Computed values

Q: What does Meep, on r²SCAN give for orthorhombic SrRhCd2 [Cmcm]?
A: The wire grid's extinction ratio at 365 nm is 17.2 dB and the wire grid's transmittance at 365 nm is 62 %.

Q: What does Meep, on r²SCAN give for orthorhombic Nd2Pt3P [Fmmm]?
A: The wire grid's extinction ratio at 365 nm is 25.2 dB and the wire grid's transmittance at 365 nm is 65 %.

Q: What does Meep, on r²SCAN give for orthorhombic BaSi [Cmcm]?
A: The wire grid's extinction ratio at 365 nm is 31.7 dB and the wire grid's transmittance at 365 nm is 65 %.

Q: What does Meep, on r²SCAN give for hexagonal Zr2ZnN [P6_3/mmc]?
A: The wire grid's extinction ratio at 365 nm is 24.6 dB and the wire grid's transmittance at 365 nm is 66 %.

Task: estimate the Meep, on r²SCAN result for ZrAu [Cmcm].
Answer: wire grid's extinction ratio at 365 nm 24.9 dB and wire grid's transmittance at 365 nm 65 %

Task: estimate the Meep, on r²SCAN result for CaGa [Cmcm].
Answer: wire grid's extinction ratio at 365 nm 17.6 dB and wire grid's transmittance at 365 nm 62 %

Q: What does Meep, on r²SCAN with the gap of HSE06 give for trigonal FePO4?
A: The wire grid's extinction ratio at 365 nm is 0.0 dB and the wire grid's transmittance at 365 nm is 96 %.

Q: What does Meep, on r²SCAN+U with the gap of HSE06 give for monoclinic CuMn2O5 [C2/c]?
A: The wire grid's extinction ratio at 365 nm is 10.5 dB and the wire grid's transmittance at 365 nm is 81 %.

Q: What does Meep, on r²SCAN give for orthorhombic La2Pt3P [Fmmm]?
A: The wire grid's extinction ratio at 365 nm is 27.4 dB and the wire grid's transmittance at 365 nm is 65 %.

Task: estimate the Meep, on r²SCAN+rVV10 result for orthorhombic Ag3TiTe4 [Cmmm].
Answer: wire grid's extinction ratio at 365 nm 23.7 dB and wire grid's transmittance at 365 nm 66 %

Q: What does Meep, on r²SCAN give for orthorhombic Tl2In [Cmmm]?
A: The wire grid's extinction ratio at 365 nm is 21.9 dB and the wire grid's transmittance at 365 nm is 75 %.

Q: What does Meep, on r²SCAN give for CrB-type YGe?
A: The wire grid's extinction ratio at 365 nm is 33.0 dB and the wire grid's transmittance at 365 nm is 65 %.